pyrite-type GeN2 by r²SCAN+rVV10 => theoretical density 6.57 g/cm^3, energy relative to competing phases 272 meV per atom, E_coh per atom 4.46 eV per atom
Sc5Ru3 (#193) by DFT-r2SCAN => theoretical density 5.82 g/cm^3, energy relative to competing phases 93 meV per atom, E_coh per atom 5.33 eV per atom, density of states at the Fermi level 0.67 per eV per atom
NaTi4Te8 (#166) by r²SCAN+rVV10 => theoretical density 5.35 g/cm^3, energy relative to competing phases 17 meV per atom, E_coh per atom 4.00 eV per atom, density of states at the Fermi level 0.44 per eV per atom
Mg2CdZn2Te5 (#5) by r²SCAN+rVV10 => theoretical density 4.92 g/cm^3, energy relative to competing phases 12 meV per atom, E_coh per atom 2.80 eV per atom
Ca2ZnSi2O7 (#113) by DFT-r2SCAN => theoretical density 3.42 g/cm^3, energy relative to competing phases 8 meV per atom, E_coh per atom 5.90 eV per atom; vs measured: density 3.4 g/cm³ (hardystonite, natural mineral, from specific gravity)
Ag24TeS7F8 (#146) by DFT-r2SCAN => theoretical density 7.10 g/cm^3, energy relative to competing phases 41 meV per atom, E_coh per atom 3.03 eV per atom
Bi2Ti2O7 (#227) by DFT-r2SCAN => theoretical density 7.56 g/cm^3, energy relative to competing phases 56 meV per atom, E_coh per atom 5.45 eV per atom
Ca2CdAs2 (Cmc21) by r²SCAN+rVV10 => theoretical density 4.54 g/cm^3, energy relative to competing phases -51 meV per atom, E_coh per atom 3.50 eV per atom
Mg6In2N (P4/mmm) by DFT-PBEsol => theoretical density 3.79 g/cm^3, energy relative to competing phases 30 meV per atom, density of states at the Fermi level 0.32 per eV per atom
Lu11Y12PdO24(O2)12 (#8) by DFT-r2SCAN => theoretical density 7.14 g/cm^3, E_coh per atom 6.37 eV per atom
LaNiGa2 (#65) by DFT-r2SCAN => theoretical density 7.09 g/cm^3, energy relative to competing phases -7 meV per atom, E_coh per atom 4.24 eV per atom, density of states at the Fermi level 0.64 per eV per atom
AgZn3InS5 (#1) by r²SCAN+rVV10 => theoretical density 4.52 g/cm^3, energy relative to competing phases 14 meV per atom, E_coh per atom 3.40 eV per atom
Sc12Ni6Ge (#204) by DFT-r2SCAN => theoretical density 4.48 g/cm^3, energy relative to competing phases 31 meV per atom, E_coh per atom 4.63 eV per atom, density of states at the Fermi level 1.16 per eV per atom
RuNbO4 (#109) by DFT-r2SCAN => theoretical density 6.39 g/cm^3, energy relative to competing phases 17 meV per atom, E_coh per atom 6.11 eV per atom, density of states at the Fermi level 0.11 per eV per atom
Ba2Pt2In (#15) by DFT-r2SCAN => theoretical density 9.37 g/cm^3, energy relative to competing phases 5 meV per atom, E_coh per atom 4.41 eV per atom, density of states at the Fermi level 0.30 per eV per atom
CuSi2Sb3 (Cc) by DFT-r2SCAN => theoretical density 5.08 g/cm^3, energy relative to competing phases 144 meV per atom, E_coh per atom 3.35 eV per atom
Hg3Bi4Sb2 (#2) by r²SCAN+rVV10 => theoretical density 10.11 g/cm^3, energy relative to competing phases 56 meV per atom, E_coh per atom 1.95 eV per atom, density of states at the Fermi level 0.29 per eV per atom
Ba2CuO2Br (#166) by DFT-r2SCAN => theoretical density 4.77 g/cm^3, energy relative to competing phases -33 meV per atom, E_coh per atom 4.76 eV per atom
WSb7Te16F48 (#1) by r²SCAN+rVV10 => theoretical density 4.96 g/cm^3, energy relative to competing phases 53 meV per atom, E_coh per atom 3.57 eV per atom, density of states at the Fermi level 0.09 per eV per atom
Mg4FeO5 (#12) by r²SCAN+U => theoretical density 4.07 g/cm^3, energy relative to competing phases 9 meV per atom
melilite-type Ba2MgSi2O7 by r²SCAN+rVV10 => theoretical density 4.29 g/cm^3, energy relative to competing phases -12 meV per atom, E_coh per atom 6.23 eV per atom; vs measured: Ba2MgSi2O7 (phase not stated): density 4.26 g/cm³ (Eu-doped)
Y6Ni2Pt (#71) by DFT-r2SCAN => theoretical density 6.52 g/cm^3, energy relative to competing phases 35 meV per atom, E_coh per atom 4.88 eV per atom, density of states at the Fermi level 0.73 per eV per atom
Fe4Pd5 (I4/mmm) by DFT-r2SCAN => theoretical density 9.99 g/cm^3, energy relative to competing phases 41 meV per atom, E_coh per atom 4.44 eV per atom, density of states at the Fermi level 0.86 per eV per atom
ScIr2In (#123) by DFT-r2SCAN => theoretical density 13.69 g/cm^3, energy relative to competing phases -17 meV per atom, E_coh per atom 5.90 eV per atom, density of states at the Fermi level 0.19 per eV per atom